Crystal, Symmetry, Functional, Unit cell dimension a [angstrom], c [angstrom], Theoretical density [g/cm³], avg. NN distance rNN [angstrom]
ordered GaP0.2Sb0.8, No. 82, r2SCAN, 9.465, 5.992, 5.361, 2.514